Simulation summary

| crystal | symmetry | case | functional | remark | result |
|---|---|---|---|---|---|
| Hf6GaP2 | P-62m | (10-10) surface, 6.2 Å film | r²SCAN | - | mean nearest-neighbour distance 2.671 Å; film thickness measured between the outermost atomic centers 4.625 Å; minimum interatomic distance 2.632 Å |
| Pd₈AuZn₂ | C2/m | (001)-oriented surface, 17.8 Å film | r²SCAN | - | density of states within about 0.2 eV of the Fermi energy 0.779 states/eV per atom |
| BiAsSe3 | - | sheet | HSE | - | ionization potential 6.06 eV |
| Sc₂Mn₃Cd₄ | Fmmm | - | HSE | - | enthalpy of formation -0.08 eV atom⁻¹ |
| SnSi₈C | P1 | - | HSE | - | calculated gap between the highest occupied and lowest unoccupied levels 0.041 eV |
| ordered LaPt₂Ge₀.₅Si₁.₅ | P-4m2 | neutral lanthanum-on-platinum antisite (site 1 of 3), 30-atom cell | optB88-vdW | - | density of states within about 0.4 eV of the Fermi energy 0.446 states/eV per atom |
| In₇Sn₅ | Pmm2 | aluminum dopant on a tin site (next to 6 In and 6 Sn), 10% Al | LDA | doubtful | density of states within about 0.4 eV of the Fermi energy 0.431 states/eV per atom |
| CuAgP₂Se₂ | Pmc2₁ | - | PET-OMat-S (machine-learned potential) | - | volume 21.6 Å³ per atom |
| LaYO3 | P6/mmm | - | SevenNet-0 (machine-learned potential) | - | volume 20.7 Å³ per atom |
| ordered Ba₀.₅Sr₀.₅WO₄ | I-4 | - | WC | - | enthalpy of formation -2.79 eV atom⁻¹ |
| Ir₂Sn | Pnma | - | HSE | - | enthalpy of formation -0.09 eV atom⁻¹ |
| Rb₂PdO₂ | Cmc2₁ | - | GGA-PBEsol | - | harmonic mean of the directional hole effective masses 2.068 mₑ; Voigt–Reuss–Hill shear modulus 17.37 GPa; E_VRH 47.24 GPa; ν (Hill average) 0.360; polycrystalline longitudinal sound velocity 3.725 km/s |